Computed values

Formula, Symmetry, System, Theory, E_surf [J/m2]
stannite Cu2HgGeTe4(213) surface, -, -, r2SCAN+rVV10, 0.5
NiSbSe, P213, "(100) surface, no spin", r2SCAN+rVV10, 0.7
Hf3CS3(001) surface, No. 11, -, r²SCAN, 0.3
Ho5Tl4, P63/mcm, (10-10) surface, r²SCAN, 1.0
Ti4Pb(121) surface, No. 87, -, r²SCAN, 1.5
KGeSb(0001) surface, No. 186, -, r²SCAN, 0.4
Au3Sn, I4/mmm, (111) surface, r²SCAN, 0.5
Tl2ZrTe3(10-2) surface, No. 11, -, r2SCAN+rVV10, 0.3